Computed values

HSE06 hybrid DFT run on monoclinic Ge₂SnTeS₃ [No. 8] finished: heat of formation = -0.18 eV/atom
BEEF-vdW run on monoclinic ordered PbZnS₀.₅TeSe₀.₅ [No. 6] finished: heat of formation = -0.44 eV/atom
WC run on tetragonal ordered Cd₀.₇₅Mg₀.₂₅Se [No. 121] finished: heat of formation = -0.73 eV/atom
DFT (PBEsol) run on monoclinic Sn₄GeSe₆ [No. 12] finished: heat of formation = -0.37 eV/atom
DFT-LDA run on rhombohedral Pb₃Ge₂SeTe₄ [No. 160] (remark: doubtful: it includes the strain energy of another functional's geometry) finished: heat of formation = -0.27 eV/atom
HSE06+D3(BJ) run on triclinic NbSe₂IBr [No. 2] finished: heat of formation = -0.92 eV/atom
HSE06 hybrid DFT run on orthorhombic HfTa₂NbC₄ [No. 25] (remark: doubtful: it includes the strain energy of another functional's geometry) finished: heat of formation = -0.82 eV/atom
DFT (PBEsol) run on orthorhombic Ta₂Ga₅Co [No. 21] (remark: doubtful: it relaxed to a cell whose proportions differ from the given one's by over 8%) finished: heat of formation = -0.16 eV/atom
WC run on Zn2ScPd2 [C2/m] finished: heat of formation = -0.66 eV/atom
DFT-LDA run on cubic LiZrPdGa [No. 216] finished: heat of formation = -0.70 eV/atom
optB88-vdW run on BaMg3Te4 [P63/mmc] finished: heat of formation = -0.97 eV/atom
DFT (PBEsol) run on magnesium metasilicate post-perovskite [No. 63] finished: heat of formation = -2.70 eV/atom [experiment: MgSiO3 (enstatite (α1), Pbca): formation enthalpy = -1550 kJ/mol (298 K)]
r2SCAN meta-GGA run on cubic KBaBi [No. 216] finished: heat of formation = -0.89 eV/atom
DFT (PBEsol) run on monoclinic ZnAl₂SiN₄ [No. 6] finished: heat of formation = -1.12 eV/atom
DFT (PBEsol) run on orthorhombic Hf₃TiCN₃ [No. 47] finished: heat of formation = -1.74 eV/atom
r2SCAN meta-GGA run on tetragonal NbPd₃Zn₂ [No. 123] finished: heat of formation = -0.51 eV/atom
GAM run on TiNbRu4Al2 [Pmm2] finished: heat of formation = -0.37 eV/atom
SCAN run on hexagonal Ta₄SnC₂As [No. 187] finished: heat of formation = -0.48 eV/atom
DFT (PBEsol) run on orthorhombic dinickel germanide [No. 59] finished: heat of formation = -0.32 eV/atom [experiment: Ni2Ge (Pnma): formation enthalpy = -26.3 kcal/mol, or -0.38 eV/atom (298 K)]
PET-OMAD-S (machine-learned potential) run on hexagonal ZrAuZn₄ [No. 191] finished: heat of formation = -0.31 eV/atom
r2SCAN meta-GGA run on rhombohedral HgSn₄S₅ [No. 166] finished: heat of formation = -0.35 eV/atom
DFT (PBEsol) run on TiNiPt3 [Cm] finished: heat of formation = -0.58 eV/atom
r²SCAN+rVV10 run on monoclinic ordered MoGe₀.₅Si₁.₅ [No. 5] (remark: doubtful: it includes the strain energy of another functional's geometry) finished: heat of formation = -0.28 eV/atom
HSE06+D3(BJ) run on tetragonal ordered HfTaSe₀.₇₅S₀.₂₅ [No. 107] finished: heat of formation = -0.98 eV/atom
r²SCAN+rVV10 run on triclinic PtTeClF [No. 2] finished: heat of formation = -1.02 eV/atom
PET-MAD-S 1.6+D3(BJ) (machine-learned potential) run on Li4HF3 [Pm-3m] finished: heat of formation = -2.56 eV/atom
RPA@r²SCAN run on rhombohedral ordered LiMg₀.₅Zn₀.₅N [No. 160] finished: heat of formation = -0.59 eV/atom
BLYP run on tetragonal BaCo₂GeP [No. 107] (remark: doubtful: it includes the strain energy of another functional's geometry) finished: heat of formation = -0.55 eV/atom
HSE06 hybrid DFT run on rhombohedral MgInCu₃Ag [No. 160] finished: heat of formation = -0.09 eV/atom
r²SCAN+D3(BJ) run on triclinic NaAlP₂Se₃S₃ [No. 1] finished: heat of formation = -0.71 eV/atom
DFT-LDA run on tetragonal ordered Mo₀.₇₅W₀.₂₅S₃ [No. 75] (remark: doubtful: it includes the strain energy of another functional's geometry) finished: heat of formation = -0.46 eV/atom
MACE-MPA-0 (machine-learned potential) run on hexagonal KGeSb [No. 186] finished: heat of formation = -0.27 eV/atom